At the GGA-PBEsol level, a RhZn2Al6(10-10) slab [P-62m] (6.1 Å thick) shows a work function Φ of 4.5 eV.

At the HSE level, Fe(Ta) in a sheet of HfTaS3Se (substituted fraction x = 1/6) (remark: doubtful) shows a work function Φ of 5.2 eV.